DFT results

- ZnHg₂MgTe₄ [Pmm2]: r²SCAN conduction-band effective mass 0.07 mₑ
- C16H4Cl4P4 [P-1]: r²SCAN (remark: doubtful) conduction-band effective mass 1.49 mₑ
- Sc4Se4TeS [C2/m]: rev-vdW-DF2 (remark: doubtful) conduction-band effective mass 0.60 mₑ
- Pb₂CaTe₃ [Immm]: r²SCAN conduction-band effective mass 0.17 mₑ
- C₆H₈FNSe₂ [P4₁]: rVV10 conduction-band effective mass 2.95 mₑ
- VNbZnO₆ [Cm], uniaxial strain ε = +2% along [100]: GGA-PBEsol conduction-band effective mass 2.28 mₑ
- BiLiSr [P-6m2]: MS-PBEl conduction-band effective mass 0.55 mₑ
- CdAl4SbAs3Se [Pm], +0.75% biaxial strain in the (100) plane: HSE conduction-band effective mass 0.13 mₑ
- C₆Al₂Cl₁₀N₂S₄ [P-1], pressurized to 4.5 GPa: r2SCAN+rVV10 (remark: doubtful: the cell isn't fully relaxed) conduction-band effective mass 1.66 mₑ
- Sr₂Ba₂NaB₃N₆ [Fmmm]: revTPSS conduction-band effective mass 0.38 mₑ
- BiCa₂I [Imma]: r²SCAN conduction-band effective mass 0.36 mₑ
- C₁₂H₁₄N₄O₂ [P2₁/c], pressurized to 3 GPa: HSE06+D3 conduction-band effective mass 1.96 mₑ
- GaScLa₂O₆ [C2/m], cell parameters taken from La₂ScAlO₆: HSE conduction-band effective mass 0.76 mₑ
- C5H5FBrN [P21/m], at 3 GPa: DFT-LDA conduction-band effective mass 1.71 mₑ
- MgMnSe2 [P-4m2], +1% biaxial strain in the (001) plane: DFT-LDA conduction-band effective mass 2.15 mₑ
- NbI5 [P-1], at 8 GPa: r2SCAN+D3(BJ) (remark: doubtful) conduction-band effective mass 1.23 mₑ